* Y3Sc5N8 [P2/m], neutral Sc-on-Y antisite (site 3 of 3), 32-atom cell: DFT-r2SCAN mean radial displacement of the defect's first coordination shell (positive outward) -0.062 Å, maximum host-atom displacement 0.065 Å
* TaRhCu4 [F-43m]: DFT-PBEsol bulk modulus B0 221 GPa
* CaRhSn2 [No. 11]: DFT-r2SCAN a-axis length 4.368 Å, unit cell dimension b 7.465 Å, cell parameter along the c axis 5.867 Å, ρ_calc 7.112 g/cm3, average nearest-neighbor distance 2.795 Å, average bond length from Ca to its 13 closest atoms 3.348 Å
* Rh3Sn4 [No. 2]: SevenNet-0 (machine-learned potential) average volume per atom 20.3 Å3/atom
* Sn6SiO8 [No. 119], substitutional platinum impurity at the tin site (PtSn), substituted fraction x = 1/12: DFT-PBEsol substitution energy 3.82 eV
* ZrTa3C4 [No. 166]: DFT-PBEsol density of electronic states g(E) within roughly 0.4 eV on either side of the Fermi level 0.294 states/eV per atom
* Al8C3N4 [No. 166], substitutional bromine impurity at the carbon site (BrC) (4-fold site), substituted fraction x = 1/9: vdW-DF3-opt1 (remark: doubtful: it includes the strain energy of another functional's geometry) substitution energy 2.99 eV
* ordered Bi2S2.5Se0.5 [No. 12]: MS1 (remark: doubtful) electron effective mass 0.18 m_e
* ScNbRuRh [No. 216], neutral ruthenium-site vacancy (VRu), 32-atom simulation cell: DFT-HSE06 density of electronic states g(E) within roughly 0.4 eV on either side of the Fermi level 0.637 states/eV per atom
* Y8As4P3S [No. 166], substitutional antimony impurity at the phosphorus site (SbP), substituted fraction x = 1/6: MACE-MPA-0 (machine-learned potential) substitution energy 1.40 eV
* Sr2RhGa [No. 160], (11-20) surface plane, 6.4 Å slab: DFT-r2SCAN work function Φ 2.90 eV
* BaIrSbO6 [No. 149], neutral hydrogen at an interstitial site (H_{i}), 27-atom supercell, referenced to the pure elements: mBEEF (remark: doubtful: it includes the strain energy of another functional's geometry) energy of formation -0.51 eV
* PbMn2Br6 [No. 12], 2D sheet, 1-layer slab: rVV10 cleavage energy Ecl 0.24 J m-2
* Sr8RhAu2 [No. 12], substitutional platinum impurity at the gold site (PtAu), substituted fraction x = 1/6: r2SCAN+SOC density of electronic states g(E) within roughly 0.4 eV on either side of the Fermi level 0.635 states/eV per atom
* CaNi4Sn2 [No. 140], (101) surface plane, 10.9 Å slab: r2SCAN+rVV10+SOC density of electronic states g(E) within roughly 0.2 eV on either side of the Fermi level 0.669 states/eV per atom
* MoIr4Cu3Al4 [No. 5], (100) surface plane, 12.2 Å slab: vdW-DF work function Φ 4.47 eV
* TiV3 [No. 63], (001) surface plane, 8.4 Å slab: HSEsol work function Φ 4.68 eV
* Ga2In3P2Sb3 [No. 8]: DFT-r2SCAN average volume per atom 28.8 Å3/atom
* Mg4ZnHg3F8 [No. 166]: r2SCAN+SOC (remark: doubtful: it includes the strain energy of another functional's geometry) MgHgF2–MgZnF2 mixing energy (R-3m endmembers as reference) -1.764 meV/atom
* Sr2PdAl [No. 160], (11-20) surface plane, 17.4 Å slab: DFT-PBEsol work function Φ 2.97 eV
* MgLaCuZn [No. 216], (110) surface plane, 4.9 Å slab: r2SCAN+D4+SOC surface energy 1.00 J m-2
* Ir3Se2Te4 [No. 12], (110) surface plane, 11.6 Å slab: N12 (remark: doubtful: it includes the strain energy of another functional's geometry) surface energy 1.02 J m-2
* TlSbO4 [Cmmm], (010) surface, 10.8 Å film: DFT-r2SCAN ionisation energy 7.60 eV
* Nb4AuSiC2 [No. 187], neutral silicon-on-carbon antisite defect (SiC), 32-atom simulation cell: HISS density of electronic states g(E) within roughly 0.4 eV on either side of the Fermi level 0.374 states/eV per atom
* MnGaGe [No. 129]: PBEsol+DMFT max. long-lived d moment (PM state) 2.399 μB, largest equal-time local magnetic moment of any d shell 2.895 μB
* 211 MAX phase Nb2AlC, substitutional gold impurity at the niobium site (AuNb), substituted fraction x = 1/16: DFT-r2SCAN a-axis length 3.100 Å, cell parameter along the c axis 14.10 Å, average distance from the dopant site to its 3 nearest neighbors 2.507 Å, change in cell volume per atom 0.728 %
* SrTiSn3 [P63/mmc], (11-20) surface, 10.4 Å film: vdW-DF-cx (remark: doubtful: it includes the strain energy of another functional's geometry) surface energy 1.13 J m-2
* HfV2O6 [No. 12]: MACE-MPA-0 (machine-learned potential) lowest zone-center optical phonon frequency (negative if imaginary) 86.51 cm⁻¹
* BaAu2P4 [No. 70], (100) surface plane, 6.5 Å slab: DFT-HSE06 (remark: doubtful) work function Φ 4.15 eV
* CaMgAuIn [No. 12], (110) surface plane, 8.2 Å slab: DFT-PBEsol work function Φ 3.82 eV
* SrPb2Te3 [No. 12], substitutional tin impurity at the lead site (SnPb), substituted fraction x = 1/10: DFT-HSE06 computed width of the largest electronic gap close to EF 1.638 eV, computed energy separation between the highest filled and lowest empty states 1.638 eV
* Hf4ZrS4Se6 [No. 8]: r2SCAN+D3(BJ) computed energy band gap 0.88 eV